clean Si(100) surface with the p(2×2) buckled-dimer reconstruction, one impact of a neutral 25 eV H atom, incidence ⊥ surface, top-layer Si 1.79 Å off the incident axis, another Si 0.84 Å off it at depth 1.4 Å, slab T = 0 K, depth from the top host atom (+ below, − above)
functional: r2SCAN molecular dynamics
remark: the pseudopotentials make the closest collision's repulsion too low; one trajectory, not a mean
E$_k$(slab) after 5.6 fs: 0.17 eV
E$_k$(slab) after 6.6 fs: 0.36 eV
E$_k$(slab) after 19.1 fs: 1.15 eV
E$_k$(slab) after 32.2 fs: 1.69 eV
E$_k$(slab) after 35.6 fs: 2.88 eV
E$_k$(slab) after 45.7 fs: 6.06 eV